{"formula": "zinc-blende-type GaN alloyed with Be and Hf at cation fractions of 12.5% and 12.5%, respectively", "case": "stress-free, one quasi-random Ga36Be6Hf6N48 cell", "xc": "r2SCAN+rVV10", "average QTAIM atomic charge of Ga [e]": 1.63, "average QTAIM atomic charge of Hf [e]": 2.31, "average QTAIM atomic charge of Be [e]": 1.73, "average QTAIM atomic charge of N [e]": -1.73}
{"formula": "Lu-doped layered hexagonal GaN (33.3% of cation sites, layers held flat)", "case": "clamped to the wurtzite phase's (0001) plane at +1% biaxial strain, one quasi-random Ga32Lu16N48 cell", "xc": "r2SCAN+rVV10", "average QTAIM atomic charge of Ga [e]": 1.65, "average QTAIM atomic charge of Lu [e]": 1.94, "average QTAIM atomic charge of N [e]": -1.75}
{"formula": "(Ca, Sn)-codoped w-GaN with Ca on 4.17% and Sn on 4.17% of cation sites", "case": "stress-free, one quasi-random Ga44Ca2Sn2N48 cell", "xc": "r2SCAN+rVV10", "average QTAIM atomic charge of Ga [e]": 1.66, "average QTAIM atomic charge of Ca [e]": 1.44, "average QTAIM atomic charge of Sn [e]": 2.04, "average QTAIM atomic charge of N [e]": -1.67}